Calculated properties

- zb-ZnS(110) with one H2S per outermost Zn, 1/3 dissociated into SH + H, surface S atom (bonded to 2 H; accepting an H bond from S, donating an H bond to S; 2.2 Å above the adsorbate-free surface's top heavy atom) beside reacted HBr (split into Br (on Zn) and H (on S)), areal coverage of 0.82 per square nanometer: r2SCAN+rVV10 (remark: the surface is metastable, as it has a lower form; other products may be lower) bonded S–H distance 1.35 Å, d(H···A) of the H-bond accepted from S 2.37 Å, length of the hydrogen bond donated to sulfur, measured between H and the acceptor 2.58 Å